Computed values

## MgGeN2 in P3m1, +0.5% biaxial strain in the (0001) plane
PBEsol results
a-axis lattice constant: 3.225 Å
lattice parameter c: 5.356 Å
volumetric mass density: 4.300 g/cm3
mean distance to the closest neighbouring atom: 1.879 Å
longest N bond length in the first coordination shell: 2.148 Å
ε_⊥ (normal to the (0001) plane): -0.242 %
experiment: unstrained MgGeN2 (Pna21): density = 4.41 g/cm³ (X-ray density, X-ray powder diffraction)

## Li6Ti2CrF18 in P-3m1
PBE+U results
a-axis lattice constant: 8.711 Å
lattice parameter c: 4.545 Å

## ordered W0.25Mo0.75N in P-3m1, +4.5% biaxial strain in the (0001) plane
PBE results
a-axis lattice constant: 2.984 Å
lattice parameter c: 11.18 Å
volumetric mass density: 10.17 g/cm3
mean distance to the closest neighbouring atom: 2.204 Å
shortest W–neighbor distance in the first coordination shell: 2.236 Å
longest W bond length in the first coordination shell: 2.236 Å

## Ti2LaKO6 in P4/mmm
LDA results
a-axis lattice constant: 3.852 Å
lattice parameter c: 7.747 Å
volumetric mass density: 5.342 g/cm3
mean distance to the closest neighbouring atom: 2.074 Å
shortest K–neighbor distance in the first coordination shell: 2.724 Å
longest K bond length in the first coordination shell: 2.849 Å

## LiNbO3-type SnMnO3, -2% biaxial strain in the (0001) plane
PBEsol results
a-axis lattice constant: 5.256 Å
lattice parameter c: 14.40 Å
volumetric mass density: 6.410 g/cm3
mean distance to the closest neighbouring atom: 2.041 Å
shortest Sn–neighbor distance in the first coordination shell: 2.046 Å
longest Sn bond length in the first coordination shell: 2.125 Å

## Cr4Mo4CN7 in P3m1, +2.4% biaxial strain in the (0001) plane
PBE results
remark: doubtful
a-axis lattice constant: 2.851 Å
lattice parameter c: 21.53 Å
volumetric mass density: 7.691 g/cm3
mean distance to the closest neighbouring atom: 2.102 Å
shortest Cr–neighbor distance in the first coordination shell: 2.061 Å
longest Cr bond length in the first coordination shell: 2.084 Å

## CrNiHgZn in P4mm, at 8 GPa
PBEsol results
a-axis lattice constant: 3.050 Å
lattice parameter c: 5.889 Å
volumetric mass density: 11.41 g/cm3
mean distance to the closest neighbouring atom: 2.542 Å
⟨d_NN⟩ (Ni site, 9-fold coordination): 2.568 Å

## BiLi2SbS4 in Pmma, at 0.5 GPa
r²SCAN results
a-axis lattice constant: 5.541 Å
unit-cell edge length b: 5.342 Å
lattice parameter c: 11.11 Å
volumetric mass density: 4.775 g/cm3
mean distance to the closest neighbouring atom: 2.671 Å
shortest S–neighbor distance in the first coordination shell: 2.671 Å

## KNaH2 in P4/mmm
LDA results
a-axis lattice constant: 3.647 Å
lattice parameter c: 5.150 Å
volumetric mass density: 1.554 g/cm3
mean distance to the closest neighbouring atom: 2.575 Å
shortest Na–neighbor distance in the first coordination shell: 2.575 Å
longest Na bond length in the first coordination shell: 2.579 Å

## L10 PdFe, no spin
PBEsol results
a-axis lattice constant: 2.602 Å
lattice parameter c: 3.632 Å
volumetric mass density: 10.96 g/cm3
mean distance to the closest neighbouring atom: 2.585 Å
experiment: PdFe (L1_0, P4/mmm): a = 2.73, c = 3.73 Å (small primitive tetragonal cell)

## cubic ZrPbO3 in Pm-3m
PBEsol results
a-axis lattice constant: 4.143 Å
volumetric mass density: 8.089 g/cm3
mean distance to the closest neighbouring atom: 2.243 Å
shortest Zr–neighbor distance in the first coordination shell: 2.071 Å
longest Zr bond length in the first coordination shell: 2.071 Å
experiment: a = 4.15 Å (cubic, 573 K), density = 7.9826 g/cm³ (cubic perovskite, 520 K, X-ray density from lattice constant)

## GaInPSb in P3m1, +1% biaxial strain in the (0001) plane
PBEsol results
a-axis lattice constant: 4.267 Å
lattice parameter c: 6.929 Å
volumetric mass density: 5.126 g/cm3
mean distance to the closest neighbouring atom: 2.492 Å
shortest Ga–neighbor distance in the first coordination shell: 2.372 Å
longest Ga bond length in the first coordination shell: 2.633 Å

## TiW7 in Cmmm
r²SCAN results
a-axis lattice constant: 3.167 Å
unit-cell edge length b: 4.491 Å
lattice parameter c: 17.91 Å
volumetric mass density: 17.40 g/cm3
mean distance to the closest neighbouring atom: 2.736 Å

## Mg2CaSb2 in P-3m1, +1.2% uniaxial strain along [1-100]
PBE results
a-axis lattice constant: 4.727 Å
lattice parameter c: 7.563 Å
volumetric mass density: 3.799 g/cm3
mean distance to the closest neighbouring atom: 2.955 Å
shortest Sb–neighbor distance in the first coordination shell: 2.874 Å
longest Sb bond length in the first coordination shell: 3.302 Å
experiment: unstrained Mg2CaSb2 (Al2CaSi2 type, P-3m1): a = 4.66, c = 7.58 Å (X-ray diffraction), density = 3.95 g/cm³ (direct density measurement)

## Ga7Zn2Eu5 in Cmcm
PBE+U results
a-axis lattice constant: 4.644 Å
unit-cell edge length b: 11.02 Å
lattice parameter c: 26.35 Å

## MgSnAs2 in R3m, -0.75% uniaxial strain along [11-20]
PBEsol results
a-axis lattice constant: 4.294 Å
lattice parameter c: 20.80 Å
volumetric mass density: 4.419 g/cm3
mean distance to the closest neighbouring atom: 2.580 Å
shortest Mg–neighbor distance in the first coordination shell: 2.532 Å
longest Mg bond length in the first coordination shell: 2.716 Å